Computed values

formula  case  theory  remark  result
amorphous Ga-Zn oxide (Ga:Zn = 1:5)  O atom (bonded to 2 Ga and 1 Zn; 3.49 Å from the defect) at an O vacancy holding one H (charge -1; as H on metal; the missing O was bonded to 1 Ga and 3 Zn; nearest metals Zn at 1.6 Å, Zn at 2.2 Å, Zn at 2.2 Å, Ga at 2.3 Å and Zn at 3.3 Å)  DFT-r2SCAN  such values missed their lab check; a learned potential made the glass; it may ionize in a larger cell; metals trap two of the electrons, and in HSE06 such forms are almost never as stable as charge +1  quadrupole coupling C_Q of ¹⁷O 4.62 MHz; field-gradient asymmetry η 0.17
amorphous InGaZnO4 generated with a cooling rate of 3 K/ps  O atom (bonded to 1 In and 2 Ga; 2.60 Å from the defect) at an O vacancy with one H 2.3 Å away (charge -1; as H on metal; the missing O was bonded to 2 In and 1 Ga; the metals nearest to the vacant site are Ga at 1.4 Å, In at 1.8 Å, In at 2.2 Å, Ga at 3.3 Å and Zn at 3.5 Å)  DFT-r2SCAN  such values missed their lab check; a learned potential made the glass; metals trap two of the electrons, and in HSE06 such forms are almost never as stable as charge +1  quadrupole coupling C_Q of ¹⁷O 4.43 MHz; field-gradient asymmetry η 0.39
amorphous In-Ga oxide (In:Ga = 1:5)  O atom (bonded to 3 Ga; 3.05 Å from the defect) at interstitial H (charge -1; as a hydroxyl; nearest metals Ga at 2.3 Å, Ga at 2.6 Å, In at 2.7 Å, Ga at 2.8 Å and Ga at 3.1 Å)  DFT-r2SCAN  such values missed their lab check; a learned potential made the glass; metals trap two of the electrons, and in HSE06 such forms are almost never as stable as charge +1  quadrupole coupling C_Q of ¹⁷O 4.87 MHz; field-gradient asymmetry η 0.36
amorphous In-Ga-Zn oxide (In:Ga:Zn = 1:3:2)  O atom (bonded to 1 In and 3 Zn; to 1 In and 2 Zn without the defect; 3.81 Å from the defect) at interstitial H (charge -1; as a hydroxyl; nearest metals Zn at 2.4 Å, Zn at 2.4 Å, Zn at 2.4 Å, Ga at 2.6 Å and In at 2.7 Å)  LAK on r²SCAN geometries  such values missed their lab check; a learned potential made the glass; metals trap two of the electrons, and in HSE06 such forms are almost never as stable as charge +1; includes a lasting rearrangement of the glass  quadrupole coupling C_Q of ¹⁷O -2.80 MHz
amorphous Ga-Zn oxide (Ga:Zn = 2:1)  O atom (bonded to 3 Ga; 3.71 Å from the defect) at interstitial H (charge -1; as H on metal; nearest metals Ga at 1.7 Å, Ga at 1.8 Å, Zn at 2.7 Å, Zn at 3.0 Å and Ga at 3.1 Å)  LAK on r²SCAN geometries  such values missed their lab check; a learned potential made the glass; usually not the lowest form at this charge  quadrupole coupling C_Q of ¹⁷O 4.84 MHz
amorphous ternary oxide containing gallium and zinc in a mole ratio of 1 to 1  O atom (neighbours Ga at 1.87 Å (which has 5 O), Zn at 1.93 Å (4 O), Zn at 2.00 Å (3 O); 3.2 Å from the defect) at an O vacancy (charge 0; the missing O was bonded to 1 Ga and 3 Zn; nearest metals Zn at 1.6 Å, Zn at 1.6 Å, Zn at 1.9 Å, Ga at 2.2 Å and Ga at 3.2 Å)  DFT-r2SCAN  such values missed their lab check; a learned potential made the glass  quadrupole coupling C_Q of ¹⁷O 4.68 MHz; field-gradient asymmetry η 0.56
amorphous ternary oxide containing indium and gallium in a mole ratio of 1 to 2  O atom (bonded to 2 In and 1 Ga; 2.38 Å from the defect) at interstitial H (charge -1; as a hydroxyl; nearest metals Ga at 2.4 Å, Ga at 2.5 Å, Ga at 2.8 Å, In at 2.9 Å and In at 3.2 Å)  DFT-r2SCAN  such values missed their lab check; a learned potential made the glass; metals trap two of the electrons, and in HSE06 such forms are almost never as stable as charge +1; includes a lasting rearrangement of the glass  quadrupole coupling C_Q of ¹⁷O 5.49 MHz; field-gradient asymmetry η 0.41
amorphous 1:4:1 indium-gallium-zinc oxide  O atom (bonded to 1 In and 3 Ga; 3.35 Å from the defect) at an O vacancy (charge 0; the missing O was bonded to 1 In and 2 Ga; nearest metals Ga at 1.8 Å, In at 1.8 Å, Ga at 2.6 Å, Ga at 3.3 Å and Ga at 3.3 Å)  LAK on r²SCAN geometries  such values missed their lab check; a learned potential made the glass  quadrupole coupling C_Q of ¹⁷O 2.45 MHz
amorphous In-Ga-Zn oxide (In:Ga:Zn = 3:2:1)  O atom (bonded to 2 In and 1 Ga; 3.03 Å from the defect) at an O vacancy (charge 0; the missing O was bonded to 1 Ga and 3 Zn; nearest metals Zn at 1.6 Å, Ga at 1.7 Å, Zn at 2.3 Å, Zn at 2.5 Å and In at 3.2 Å)  HSE06 on r²SCAN geometries  such values missed their lab check; a learned potential made the glass  quadrupole coupling C_Q of ¹⁷O 5.49 MHz
amorphous ternary oxide containing indium and zinc in a mole ratio of 5 to 1  O atom (bonded to 3 In and 1 Zn at 2.09 to 2.16 Å), defect-free, quenched sample 4  r²SCAN with semicore states  such values missed their lab check; a learned potential made the glass  quadrupole coupling C_Q of ¹⁷O -3.02 MHz
amorphous ternary oxide containing gallium and zinc in a mole ratio of 5 to 1  O atom (bonded to 3 Ga at 1.83 to 1.98 Å), defect-free, quenched sample 6  r²SCAN with semicore states  such values missed their lab check; a learned potential made the glass  quadrupole coupling C_Q of ¹⁷O 4.67 MHz
amorphous Ga-Zn oxide (Ga:Zn = 1:2)  O atom (bonded to 2 Ga and 2 Zn at 1.87 to 2.28 Å), defect-free, quenched sample 6  r²SCAN with semicore states  such values missed their lab check; a learned potential made the glass  quadrupole coupling C_Q of ¹⁷O -4.67 MHz
amorphous ternary oxide containing indium and gallium in a mole ratio of 1 to 1  O atom (bonded to 3 In and 1 Ga; 3.15 Å from the defect) at an O vacancy with one H 3.4 Å away (charge -1; as H on metal; the missing O was bonded to 3 In and 1 Ga; the metals nearest to the vacant site are In at 1.5 Å, In at 2.0 Å, Ga at 2.2 Å, In at 3.3 Å and Ga at 3.6 Å)  HSE06 on r²SCAN geometries  such values missed their lab check; a learned potential made the glass; metals trap two of the electrons, and in HSE06 such forms are almost never as stable as charge +1  quadrupole coupling C_Q of ¹⁷O 2.38 MHz
amorphous 10:1:1 indium-gallium-zinc oxide  O atom (bonded to 3 In and 1 Zn; 2.60 Å from the defect) at interstitial H (charge +1; as a hydroxyl; nearest metals In at 2.7 Å, In at 2.7 Å, In at 2.9 Å, Zn at 3.1 Å and In at 3.1 Å)  LAK on r²SCAN geometries  such values missed their lab check; a learned potential made the glass; the sign means little, as η is near 1  quadrupole coupling C_Q of ¹⁷O -1.89 MHz
amorphous 1:1:4 indium-gallium-zinc oxide  O atom (bonded to 1 In and 3 Zn; 3.09 Å from the defect) at an O vacancy (charge 0; the missing O was bonded to 1 In and 3 Zn; nearest metals Zn at 1.5 Å, Zn at 1.6 Å, Zn at 1.6 Å, In at 2.4 Å and Zn at 3.6 Å)  DFT-r2SCAN  such values missed their lab check; a learned potential made the glass  quadrupole coupling C_Q of ¹⁷O 1.21 MHz; field-gradient asymmetry η 0.78
amorphous 3:1:1 indium-gallium-zinc oxide  O atom (bonded to 4 In; 3.57 Å from the defect) at an O vacancy with one H 2.8 Å away (charge -1; as H on metal; the missing O was bonded to 3 In and 1 Ga; the metals nearest to the vacant site are Ga at 1.4 Å, In at 2.0 Å, In at 2.5 Å, In at 3.6 Å and Ga at 3.9 Å)  HSE06 on r²SCAN geometries  such values missed their lab check; a learned potential made the glass; metals trap two of the electrons, and in HSE06 such forms are almost never as stable as charge +1  quadrupole coupling C_Q of ¹⁷O -2.16 MHz
amorphous ternary oxide containing indium and gallium in a mole ratio of 2 to 1  O atom (bonded to 3 In and 1 Ga; 3.24 Å from the defect) at interstitial H (charge -1; as a hydroxyl; nearest metals Ga at 2.3 Å, Ga at 2.4 Å, In at 2.6 Å, In at 2.8 Å and Ga at 3.0 Å)  HSE06 on r²SCAN geometries  such values missed their lab check; a learned potential made the glass; it may ionize in a larger cell; metals trap two of the electrons, and in HSE06 such forms are almost never as stable as charge +1; includes a lasting rearrangement of the glass  quadrupole coupling C_Q of ¹⁷O -1.50 MHz
amorphous 1:3:6 indium-gallium-zinc oxide  O atom (bonded to 4 Zn; 3.98 Å from the defect) at interstitial H (charge -1; as a hydroxyl; nearest metals Ga at 2.3 Å, Zn at 2.3 Å, Zn at 2.6 Å, Zn at 2.7 Å and Zn at 2.8 Å)  LAK on r²SCAN geometries  such values missed their lab check; a learned potential made the glass; metals trap two of the electrons, and in HSE06 such forms are almost never as stable as charge +1  quadrupole coupling C_Q of ¹⁷O 1.52 MHz
amorphous 2:3:1 indium-gallium-zinc oxide  O atom (bonded to 1 In, 2 Ga and 1 Zn at 1.87 to 2.20 Å), defect-free, quenched sample 8  LAK on r²SCAN geometries  such values missed their lab check; a learned potential made the glass  quadrupole coupling C_Q of ¹⁷O 3.08 MHz
amorphous In-Zn oxide (In:Zn = 1:2)  O atom (bonded to 4 Zn; to 1 In and 3 Zn without the defect; 3.13 Å from the defect) at an O vacancy (charge +2; the missing O was bonded to 2 In and 2 Zn; nearest metals In at 2.4 Å, Zn at 2.5 Å, Zn at 2.7 Å, In at 2.8 Å and Zn at 2.9 Å)  LAK on r²SCAN geometries  such values missed their lab check; a learned potential made the glass; includes a lasting rearrangement of the glass  quadrupole coupling C_Q of ¹⁷O 4.97 MHz
amorphous-phase Ga2O3  O atom (bonded to 3 Ga; 3.61 Å from the defect) at an O vacancy with one H 2.5 Å away (charge -1; as H on metal; the missing O was bonded to 3 Ga; the metals nearest to the vacant site are Ga at 1.1 Å, Ga at 1.6 Å, Ga at 2.5 Å, Ga at 3.1 Å and Ga at 3.4 Å)  HSE06 on r²SCAN geometries  such values missed their lab check; a learned potential made the glass; metals trap two of the electrons  quadrupole coupling C_Q of ¹⁷O 5.22 MHz
amorphous In-Ga-Zn oxide (In:Ga:Zn = 1:2:1)  O atom (bonded to 1 In and 2 Ga; to 2 In and 2 Ga without the defect; 3.60 Å from the defect) at interstitial H (charge +1; as a hydroxyl; nearest metals Ga at 2.4 Å, Ga at 2.5 Å, Zn at 2.9 Å, In at 3.1 Å and Ga at 3.2 Å)  HSE06 on r²SCAN geometries  such values missed their lab check; a learned potential made the glass  quadrupole coupling C_Q of ¹⁷O 3.80 MHz
amorphous 2:1:3 indium-gallium-zinc oxide  O atom (bonded to 2 In and 2 Zn; 3.72 Å from the defect) at interstitial H (charge -1; as a hydroxyl; nearest metals Ga at 2.3 Å, In at 2.7 Å, Zn at 2.7 Å, In at 2.9 Å and In at 3.0 Å)  HSE06 on r²SCAN geometries  such values missed their lab check; a learned potential made the glass; the structure isn't a minimum in HSE06; it may ionize in a larger cell; metals trap two of the electrons, and in HSE06 such forms are almost never as stable as charge +1; the sign means little, as η is near 1  quadrupole coupling C_Q of ¹⁷O 1.66 MHz
amorphous 4:1:1 indium-gallium-zinc oxide  O atom (bonded to 2 In, 1 Ga and 1 Zn; 3.11 Å from the defect) at an O vacancy (charge +2; the missing O was bonded to 2 In and 1 Ga; nearest metals In at 2.0 Å, Ga at 2.1 Å, In at 2.7 Å, Zn at 3.1 Å and Ga at 3.1 Å)  LAK on r²SCAN geometries  such values missed their lab check; a learned potential made the glass  quadrupole coupling C_Q of ¹⁷O 1.70 MHz
amorphous ternary oxide containing indium and zinc in a mole ratio of 2 to 1  O atom (bonded to 3 In and 1 Zn; 2.94 Å from the defect) at an O vacancy (charge 0; the missing O was bonded to 3 In and 1 Zn; nearest metals In at 2.0 Å, In at 2.1 Å, In at 2.5 Å, Zn at 2.8 Å and In at 3.0 Å)  DFT-r2SCAN  such values missed their lab check; a learned potential made the glass; it may ionize in a larger cell  quadrupole coupling C_Q of ¹⁷O 2.40 MHz; field-gradient asymmetry η 0.50
amorphous ternary oxide containing indium and gallium in a mole ratio of 3 to 1  O atom (bonded to 4 In; 3.74 Å from the defect) at an O vacancy with one H 2.6 Å away (charge -1; as H on metal; the missing O was bonded to 3 In; the metals nearest to the vacant site are In at 1.6 Å, In at 2.2 Å, In at 2.5 Å, In at 2.8 Å and Ga at 3.0 Å)  LAK on r²SCAN geometries  such values missed their lab check; a learned potential made the glass; it may ionize in a larger cell; metals trap two of the electrons, and in HSE06 such forms are almost never as stable as charge +1  quadrupole coupling C_Q of ¹⁷O 2.23 MHz